* 4H-silicon carbide, substitutional niobium impurity at the silicon site, 4H polytype, quasi-cubic (k) Si site, charge -1, 2 unpaired electrons, no free-carrier scattering, 1e20 defects/cm³, averaged over directions: r²SCAN + T-matrix and Boltzmann transport (remark: this method missed its lab check on dopants that give free carriers; the defect's scattering is probably a little low; leaves out scattering by the defect's spin or reorientation; rough, as its electronic state depends on the k-points) reduction of the lattice thermal conductivity at 300 K 62 %, added thermal resistivity at 300 K 3.8 m K/kW